Calculated properties

Task: estimate the G0W0@ωB97X-D3(BJ)//ωB97X-D3(BJ) result for gaseous SiCl3I (name: trichloroiodosilane) (remark: not checked against measurements).
Answer: binding energy of occupied level 9 counted down from the HOMO, degenerate levels counted once 21.9 eV, binding energy of occupied level 10 counted down from the HOMO, degenerate levels counted once 25.7 eV and binding energy of occupied level 11 counted down from the HOMO, degenerate levels counted once 26.8 eV

Task: estimate the G0W0@ωB97X-D3(BJ)//ωB97X-D3(BJ) result for gaseous BMe2I (name: iododimethylborane) (remark: not checked against measurements).
Answer: binding energy of occupied level 9 counted down from the HOMO, degenerate levels counted once 21.0 eV, binding energy of occupied level 10 counted down from the HOMO, degenerate levels counted once 22.6 eV and binding energy of occupied level 11 counted down from the HOMO, degenerate levels counted once 23.5 eV